Simulation summary

Q: What does r²SCAN give for Gd3Y13O24 (C2, no. 5)?
A: The formation energy from the elements is -3.84 eV per atom.

Q: What does r²SCAN give for the (11-20) surface plane of potassium hexahydroxoplumbate(IV) (K2Pb(OH)6) (R-3, no. 148) (terminated by half a plane of H over O, half a plane of H and O)?
A: The displacement of surface hydrogen atoms away from the middle of the slab is 0.24 Å.

Q: What does r2SCAN+rVV10 with HSE06 band edges give for Si-site Al in Ba13Sn8Si6As22 (I-42m, no. 121) (8i position, fractional coordinates 0.08, 0.08, 0.6)?
A: The (0/-1) defect level above the top of the valence band is 0.03 eV and the (0/-1) defect level below the bottom of the conduction band is 1.15 eV.

Q: What does r2SCAN with HSE06 band edges give for a missing O atom in GaGeO3 (P-31m, no. 162)?
A: The luminescence band width at 300 K for capture of an electron by the defect with charge +1 is 0.63 eV.